When the Ru_{Ti} defect in rutile TiO₂ in P4₂/mnm, No. 136 (charge +2, spin 1, about C2 symmetry, nucleus: Ti with 6 O at 1.89 to 2.13 Å, 3.66 Å from the atom with the most spin, mean of 2 alike) is calculated with DD-PBE0 on HSE06 geometries (remark: hardly checked against measurements for such a metal), the ⁴⁷Ti Fermi contact term a_iso is -1.33 MHz and the ⁴⁷Ti anisotropic hyperfine coupling b (A∥ = a + 2b) is -0.25 MHz.
When the Zr_{Al}–Ti_{Al} center in wurtzite AlN (charge 0, spin 1, about Cs symmetry, nucleus: Ti with 4 N at 1.99 to 2.10 Å, part of the defect and with the most spin) is calculated with r2SCAN on HSE06 geometries (remark: transition-metal guests' couplings missed their lab check; the ground state is unsure; much of the isotropic part may be the PAW potential's error; the orbital term is left out, and may be large; in a test radical the isotropic part was over 25% off the all-electron value), the ⁴⁷Ti Fermi contact term a_iso is 6.54 MHz.